{"formula": "Cu2MnNiAs2", "sg": "P21/m, no. 11", "xc": "DFT-PBE", "N(E) within ~0.4 eV of EF [states/eV per atom]": 0.491, "spin polarization near the Fermi level [%]": 8.17, "largest local magnetic moment (spin contribution) [μB]": 3.465}
{"formula": "(1 0 0) ZnO surface", "sg": "P42/mnm, no. 136", "case": "t_film = 11.2 Å", "xc": "HSE06@PBE", "ionization potential (IP) [eV]": 7.24, "experiment": "ZnO (P63mc): ionisation energy 7.82 eV (photothreshold)"}
{"formula": "Fe3Co2", "case": "(0001) slab, approx. thickness: 8 Å, orientation: {111} (parent cubic basis), substitution: Pt for outermost Co", "xc": "DFT-PBEsol", "total magnetic moment per atom [μB/atom]": 2.10}
{"formula": "Ga5AlN4P2", "sg": "P3m1", "case": "neutral Ga vacancy (site 1 of 5), 36-atom cell", "xc": "PW91", "N(E) within ~0.4 eV of EF [states/eV per atom]": 0.093}
{"formula": "NaInO2", "sg": "R-3m, no. 166", "case": "Pb at the Na position (PbNa), 14.3% Pb doping", "xc": "DFT-PBEsol", "theoretical largest eigenvalue gap in the neighborhood of the Fermi level [eV]": 1.849, "theoretical occupied-unoccupied gap [eV]": 0.000, "experiment": "undoped NaInO2 (R-3m): band gap 3.9 eV (powder)"}
{"formula": "(11-20) Al2NP surface", "sg": "R3m, no. 160", "case": "t_film = 3.4 Å", "xc": "DFT-PBEsol", "theoretical bandgap [eV]": 2.66}
{"formula": "fluorite-type CoSi2", "sg": "Fm-3m, no. 225", "xc": "DFT-PBE", "N(E) within ~0.4 eV of EF [states/eV per atom]": 0.349}
{"formula": "LuNbO4", "sg": "P2/c", "case": "(001) surface, 5.2 Å film", "xc": "DFT-PBEsol", "ionization potential (IP) [eV]": 7.34}
{"formula": "MoTe2", "case": "Bi substituting for Mo in a sheet, 25% Bi", "xc": "DFT-PBE", "N(E) within ~0.4 eV of EF [states/eV per atom]": 0.431}
{"formula": "Sc3Ga2N5", "sg": "C2/m", "xc": "DFT-PBEsol", "total (electronic + ionic) dielectric constant": 81.0}
{"formula": "(1 1 0) Ti3Co2NiSi3 surface", "sg": "Amm2, no. 38", "case": "t_film = 5.2 Å", "xc": "PET-OMat-S (machine-learned potential)", "specific surface energy [J/m2]": 2.44}
{"formula": "VCo3", "sg": "I4/mmm, no. 139", "xc": "DFT-PBEsol", "formation energy [eV/atom]": -0.15}